Calculated properties

crystal; space group; method; result
Cs5CoSeO2; P4/mmm; PBE0-1/3; net spin moment 0.2 μB per atom
Fe6CGe2; P-62m; r2SCAN; ΔE_f 0.1 eV atom⁻¹